First-principles data

the HCOO adsorbate on molybdenum (110) with ethylbenzene preadsorbed at an areal density of 1.7 nm⁻² (1.75 nm² cell, PhEt: ethylbenzene) was studied in rev-vdW-DF2 (remark: the search may have missed a lower arrangement of the layer), where its q_ads (Bader) equals -1.37 e, its adsorbate-induced work function change equals -0.02 eV and its highest harmonic vibrational frequency of the adsorbate equals 2957 cm^-1.

CH3N(CH)CCH on the Al/Co-terminated (110) surface of CoAl was studied in RPBE//rev-vdW-DF2 (remark: the same calculation in rev-vdW-DF2 missed its lab check), where its ΔE_f (vs. CH4(g), NH3(g), H2(g)) equals 6.01 eV.

Within a mean-field microkinetic model on optB88-vdW//rev-vdW-DF2 (worse than guessing on published processes), thermally driven ALD of Rh on rhodium (111) by successive doses of (1,5-cyclooctadiene)(2,4-pentanedionato)rhodium, HI and H2 (doses: 10 Pa for 2 s then 100 Pa for 10 s then 100 Pa for 10 s, with 5 s purges, acac: acetylacetonate, cod: 1,5-cyclooctadiene) (remark: this model missed its lab check; the model has no sink for the precursor's carbon, so any that stays limits growth) is found to have a lower limit of the ALD temperature window (scanned from 50 to 400 °C) of 400 °C.

Within transition-state theory on rev-vdW-DF2//r²SCAN+rVV10, the reaction Hf(NMe2)4 → Hf(NMe2)3* + NMe2* (Hf(NMe2)4 = tetrakis(dimethylamido)hafnium) at a full inhibitor layer of butanethiol (bound by BuSH → C4H9S* + H*; 5.1 per nm²) on clean (001) surface of C54-type TiSi2 (surface cell area 1.57 nm², p = 10 Pa) (remark: not checked against measurements; a surface atom is drawn up, over an unknown barrier; from a constrained structure, not a true saddle; includes a rearrangement of the surface; other bonds change too; the inhibitors move aside, over an unknown barrier; the slab has a lower form; with estimated vibrations) is found to have a common logarithm of the forward reaction rate coefficient (per second, from the adsorbed state) at 250 °C of -27.7.

An Y substitutional on Si (Y(Si)) in zincblende Si0.5Ge0.5 (ordered compound, not a random alloy, M_tot(q = 0) = 1 μB, M_tot(q = -1) = 0 μB) was studied in HSE (remark: such values missed their lab check), where its emission FWHM at 0 K for electron capture in charge state 0 equals 0.08 eV and its photoluminescence linewidth at 0 K for recombination of a valence-band hole with the defect in charge state -1 equals 0.10 eV.

Within optB88-vdW//rev-vdW-DF2, the reaction AlH2(Me-amd)* → AlH(Me-amd)* + H* on Cu(111) (Me-amd: N,N'-dimethylacetamidinate) (remark: the same calculation in rev-vdW-DF2 missed its lab check; no saddle, as the path falls straight to the products; a reactant or product has no intact minimum) is found to have an energy of the highest point on the proposed path relative to the gas-phase reactant of -1.54 eV.

B2Zr (P6/mmm, no. 191) (AlB2-type, (0001)[2-1-10] shear, other stress components relaxed) was studied in r²SCAN, where its stored elastic energy under 1.4% shear deformation equals 1.6 meV atom⁻¹, its stored elastic energy under 3.5% shear deformation equals 10.1 meV atom⁻¹, its stored elastic energy under 7% shear deformation equals 39.7 meV atom⁻¹, its stored elastic energy under 10.5% shear deformation equals 87.4 meV atom⁻¹, its stored elastic energy under 14% shear deformation equals 150.8 meV atom⁻¹ and its stored elastic energy under 17.5% shear deformation equals 227.2 meV atom⁻¹.

the reaction Mo(NH)(PF3)* → Mo(NH)* + PF3* on Mo/N-terminated β-Mo2N(001) was studied in rev-vdW-DF2 (remark: this method missed its lab check; an earlier saddle may be higher; no saddle was found on the path; further bonds break past the saddle), where its ΔE_max of the proposed path vs. adsorbed reactant equals 0.63 eV.

Within scalar-relativistic LDA, the Sc + Cs system (two neutral atoms in free space) (lowest electronic state found, head-on collision, vs. center-of-mass energy) (remark: not checked against measurements) is found to have a minimum internuclear distance at a collision energy of 1 eV of 2.271 Å, a minimum internuclear distance at a collision energy of 3 eV of 2.069 Å, a minimum internuclear distance at a collision energy of 10 eV of 1.787 Å, a minimum internuclear distance at a collision energy of 30 eV of 1.494 Å, a minimum internuclear distance at a collision energy of 100 eV of 1.158 Å and a minimum internuclear distance at a collision energy of 300 eV of 0.875 Å.

Ge2Rh2Sr (I4/mmm, no. 139) (r²SCAN geometry) was studied in r²SCAN + spin-orbit coupling, where its Fermi velocity averaged over the Fermi surface equals 7.01 ×10⁵ m/s.

Br-substituted β-Ga2O3 (C2/m, Br on O sites, Br/(Br+O) = 2.78 at.%, 1.6×10²¹ cm⁻³) (periodic array of neutral dopants, site beside 3 Ga (1 of them tetrahedral), at the undoped r2SCAN lattice, no spin-orbit coupling) was studied in r²SCAN (remark: not checked against measurements; forms that distort the whole host were lower), where its shift caused by doping in the lowest of the levels split from the top of the valence band equals -0.266 eV, its weight of the lowest split VBM level in the spectral function equals 16 %, its doping-induced shift of the second-lowest VBM-derived level equals -0.012 eV, its Bloch spectral weight of the second level of the split VBM in order of increasing energy equals 8 %, its shift on doping of the third-lowest level into which the valence band edge splits equals 0.112 eV and its spectral weight of the third-lowest level into which the valence band edge splits equals 67 %.

Within r²SCAN, a regular Si-Si bond + H near the SiO2/Si(001) interface (model 2) (1.9 Å deep in Si, measured from interface 1) (remark: one site in one model; not checked against measurements) is found to have a reaction energy ΔE for passivation with a reservoir of H2 molecules (Fermi level in the middle of the silicon band gap, negative when exothermic) of 0.72 eV.

Within r²SCAN+rVV10, a 3-atom Al cluster on Ru(0001), with a full layer of H in fcc hollows (most favorable adsorption geometry found, cluster unreacted with the surface) (remark: this method missed its lab check; rests on an intact structure that is metastable against reacting with the surface) is found to have an energy per atom to break the cluster up completely into isolated adatoms on the surface of 0.49 eV, a detachment energy of one atom to an isolated adatom of 0.70 eV, an energy per atom above the bulk-metal reference of 0.24 eV and a cohesive energy per atom of the adsorbed cluster, including its bonding to the surface, vs. free atoms (positive = bound) of 3.50 eV.

single-layer NbOI2 with the NbOI2 structure (in a form with the cell's two metals shifted opposite ways, on its own relaxed lattice) was studied in r²SCAN (remark: not checked against measurements), where its ΔE relative to the polar phase equals 2.89 meV per 8-atom cell.

the gas-phase dissociation AlH3(thf) → AlH2(thf) + H (thf: tetrahydrofuran) was studied in B2GP-PLYP-D3(BJ)//ωB97X-D3(BJ) (remark: not checked against measurements), where its bond dissociation energy D_0 equals 3.64 eV.

Within HSE, F on a lattice site (F(C)) in cubic diamond (C) (charge 0, spin 3/2, about C3v symmetry, nucleus: C with 4 C at 1.54 to 1.55 Å, 2.53 Å from the atom with the most spin, mean of 3 alike) (remark: a state with opposed spins is lower; not HSE06's ground state) is found to have a smallest-magnitude principal component of the carbon-13 HFC tensor of 4.13 MHz, an A(¹³C) principal value (second largest in magnitude) of 5.23 MHz, a largest-magnitude principal value of the ¹³C hyperfine tensor of 5.49 MHz and a core contribution to A_iso(¹³C) of -0.72 MHz.

WO(N(CH3)2)* on W(110) was studied in rev-vdW-DF2, where its q_ads (Bader) equals -0.84 e, its ΔΦ upon adsorption (1 adsorbate per 1.14 nm²) equals -0.68 eV and its highest harmonic vibrational frequency of the adsorbate equals 2992 cm^-1.

Within rev-vdW-DF2//r²SCAN+rVV10, the reaction RuCpEt(CO)2 → Ru(C5H5)Et(CO)* + CO (RuCpEt(CO)2 = dicarbonyl(cyclopentadienyl)(ethyl)ruthenium) on a-SiO2 with an OH site density of 4.1 sites/nm² (surface cell area 1.45 nm²) (remark: r2SCAN+rVV10 missed its lab check on barriers; one patch of a glass that a learned potential made; the slab has a lower form) is found to have a surface reaction barrier starting from the adsorbed state of 2.38 eV and a transition-state energy relative to the separated reactants of 1.41 eV.

A random O atom in a-In-Ga-O (cation ratio In:Ga = 1:1) (in the absence of defects) was studied in r²SCAN with a full core hole (remark: such values missed their lab check; a learned potential made the glass), where its O K-edge XAS onset energy averaged over 32 sites (at a cross section of 0.25 Mb, broadened by 1 eV, aligned to the experimental ZnO peak) equals 532.05 eV, its minimum O K-edge absorption onset over 32 sites (cross-section threshold 0.25 Mb, 1 eV broadening, calibrated to the measured ZnO peak) equals 530.98 eV, its O K-edge XAS leading-edge position at a cross section of 0.25 Mb, maximum over 32 absorbing sites, with 1 eV broadening and energies calibrated to the measured ZnO peak equals 532.88 eV, its SD (1σ) of the O K-edge XANES onset energy over 32 sites equals 0.49 eV, its mean O K-edge onset energy of the 7 sites coordinated by 2 In and 1 Ga (at a cross section of 0.25 Mb, 1 eV broadening, aligned to the experimental ZnO peak) equals 531.76 eV and its mean O K-edge onset energy of the 6 sites coordinated by 2 In and 2 Ga (at a cross section of 0.25 Mb, 1 eV broadening, aligned to the experimental ZnO peak) equals 532.39 eV.

the formation of [Ga(S2O3)(H2O)5]⁺ and H2O from [Ga(H2O)6]³⁺ and S2O3²⁻ in aqueous solution (ligand, in any protonation state: thiosulfate) was studied in ωB97M-V/C-PCM//B3LYP-D4 with no outer waters (remark: the same calculation in ωB97M-V/SMD missed its lab check), where its lg K for complex formation at 25 °C equals 24.0.

An O atom (bonded to 4 In; 3.18 Å from the defect) at an O vacancy (charge 0; the missing O was bonded to 3 In; nearest metals In at 1.4 Å, In at 2.1 Å, In at 2.4 Å, In at 3.3 Å and In at 3.3 Å) in a-In-Zn-O (cation ratio In:Zn = 2:1) was studied in LAK on r²SCAN geometries (remark: such values missed their lab check; a learned potential made the glass), where its ¹⁷O quadrupole coupling C_Q (eQV_zz/h) equals -1.89 MHz.

the aqueous reaction H2O + Zr(OH)3(OZr(OH)3) → Zr(OH)4 + Zr(OH)4 (undissociated molecules at 1 mol/L in pure water, no explicit solvent) was studied in ωB97M-V/C-PCM//B3LYP-D4 (remark: checked against only a few measurements), where its reaction free energy at 25 °C equals -0.5 kJ mol⁻¹.

Within LDA, a stack of α-In2Se3 (fourfold side down), α-In2Se3 (fourfold side up) and α-In2Se3 (fourfold side down) (bottom to top) in AbBcA BcAaB AbBcA stacking (stacking order: bottom → top, anions: uppercase) (remark: not checked against measurements) is found to have an energy of the valence band top measured from the vacuum level above of -6.332 eV and an E_CBM w.r.t. the vacuum above the top surface of -6.058 eV.

Within r²SCAN, P on As's site at the intrinsic stacking fault on (111) in AlAs (F-43m) (charge 0) (remark: not checked against measurements) is found to have a ΔE_seg (site adjacent to the fault plane, nearest position, negative = segregation favored) of 0.005 eV, an E_seg at the most stable site near the fault, negative for binding of 0.001 eV and a change in fault energy per 1% of sites, estimated for a dilute random solid solution of -0.1 mJ/m².

Within r²SCAN, an O vacancy in amorphous InGaZnO4 of low density (4.75 g/cm³) (mean over O sites bonded to 3 In + 1 Ga) (remark: a learned potential made the glass; not checked against measurements) is found to have a relative energy with respect to the average oxygen site, charge +2 of 0.02 eV.

Within rev-vdW-DF2//r²SCAN+rVV10, acetone adsorbed on hydroxylated monoclinic HfO2(-111), with 2.3 terminal OH and 2.3 bridging OH per nm² (coverage 0.76 per nm², intact) (remark: not checked against measurements; a bond of the surface opens) is found to have a ΔE_ads (negative means binding) of -1.10 eV.

A C atom (in C6H18HfN3; bonded to 3 H and N; one of 6 alike) of the adsorbed product of the step S-H* + Hf(NMe2)4 → S-Hf(NMe2)3* + HNMe2 on zinc-blende ZnS(110), with one H2S for each top Zn, a third of them split into SH and H (adsorbate coverage of 0.82 per nm²) was studied in r²SCAN ΔSCF on r²SCAN+rVV10 geometries (remark: its lab check passed, but had no case like this; the surface is metastable, as it has a lower form; the product may have lower forms), where its carbon 1s ionisation energy referred to the adsorbate-free surface's vacuum level after calibration against a single measured line equals 290.23 eV.

the gas-phase dissociative electron attachment e⁻ + H2NCH2CH2NH2 → CH2NH2⁻ + CH2NH2 (parent molecule: ethylenediamine) was studied in CCSD(T)//ωB97X-D3(BJ) (remark: not checked against measurements), where its thermochemical threshold E_th(0 K) equals 3.73 eV.

the reaction Sc(Me-amd)3* → Sc(Me-amd)2* + Me-amd* on Al/Sc-terminated Al3Sc(111) (Me-amd: N,N'-dimethylacetamidinate) was studied in harmonic transition-state theory on r²SCAN+rVV10//rev-vdW-DF2 (remark: the same calculation in rev-vdW-DF2 missed its lab check on barriers), where its log10 of the forward rate constant in s⁻¹ at 200 °C equals 9.9, its log10 of the forward rate constant in s⁻¹ at 300 °C equals 10.3, its log10 of the forward rate constant in s⁻¹ at 400 °C equals 10.6, its log10 k_b (s⁻¹ per site, unit coverages) at 300 °C equals 6.3 and its log10 of the fraction of gas-phase collisions with the surface that lead to reaction at 300 °C equals 0.0.

Within LDA, Hf0.5Zr0.5O2 (Pca2₁) doped with Ce at 6.25% of the cation sublattice ((111) epitaxial film, biaxial strain of -3%, alloy modelled by one Hf15Zr15Ce2O64 SQS, spatially uniform switching where the spacer layers turn polar and the polar layers turn into spacers) (remark: not checked against measurements) is found to have a transition-state energy for polarization switching, relative to the initial polar state of 17.0 meV per formula unit, a ΔE between final and initial polarization states, E_final − E_initial, with dopants kept on their original sites of -1.6 meV per formula unit and a half of the polarisation reversal 2P_s along the c-axis of 56.5 μC cm⁻².

Bis(cyclopentadienyl)dihydridomolybdenum adsorbed on (3 NH2 + 1 NH3) per 4 top Al atoms on AlN(0001) (surface cell area 1.00 nm², p = 10 Pa) was studied in transition-state theory on rev-vdW-DF2//r²SCAN+rVV10 (remark: not checked against measurements; the polar slab has an unscreened field), where its log10(equilibrium coverage) of the molecularly adsorbed species at 250 °C, as a fraction of sites and with reactions neglected equals -8.0.

The reaction HfCp(OMe)3 → Hf(C5H5)(OMe)2* + OMe* (HfCp(OMe)3 = (cyclopentadienyl)trimethoxohafnium) on a-TiO2 with an OH site density of 4.1 sites/nm² (surface cell area 1.46 nm², p = 10 Pa) was studied in transition-state theory on rev-vdW-DF2//r²SCAN+rVV10 (remark: this method missed its lab check on sticking probabilities; one patch of a glass that a learned potential made; the saddle may be that of another motion; with estimated vibrations), where its common logarithm of the forward reaction rate coefficient (per second, from the adsorbed state) at 250 °C equals 8.7.